crystal, system, method, remark, result
"H-transfer step from adsorbed CCHCH2CC to the Ru(0001) surface, CCHCH2CC* → CCHCHCC* + H*", -, RPBE//rev-vdW-DF2, -, reaction barrier measured from the adsorbed reactant 0.94 eV
a-In–Ga–Zn–O with cation ratio In:Ga:Zn = 5:1:6, "H atom (neighbours In at 1.86 Å (which has 5 O), Zn at 1.87 Å (4 O); nearest O at 2.33 and 2.53 Å) at interstitial H (charge -1; as H on metal; nearest metals In at 1.9 Å, Zn at 1.9 Å, Zn at 2.4 Å, In at 2.5 Å and Ga at 3.2 Å)", LAK on r²SCAN geometries, "such values missed their lab check, which had only other elements; a learned potential made the glass; usually not the lowest form at this charge", nuclear quadrupole coupling constant C_Q of ²H 0.053 MHz; EFG asymmetry parameter η 0.20
sigma-5 (310)[001] symmetric tilt grain boundary in fcc Ir with O impurity, "lowest-energy site, one solute atom per 0.94 nm²", r2SCAN meta-GGA, -, d_min(O-Ir) at the O solute 2.03 angstrom; Bader charge of the O solute -0.91 e; Voronoi volume of the O solute 12.5 Å^3
unsupported (110) nanosheet comprising 6 cationic layers of t-HfO2 (P42/nmc), "planes indexed using lattice constants 3.6, 3.6, 5.2 Å, after adsorption of 1 HCl on each face of the 26 Å² cell", r²SCAN+rVV10, "not checked against measurements; the film left that phase as it relaxed, and what it became depends on the search", ⟨M–O⟩ bond length of 4-coordinated surface O atoms 2.20 angstrom; mean Bader charge of 4-coordinate oxygen at the surface -1.35 e; average metal–OH bond length of surface μ_2-OH 2.12 angstrom; average Bader charge on surface OH groups coordinated to 2 metal atoms -0.66 e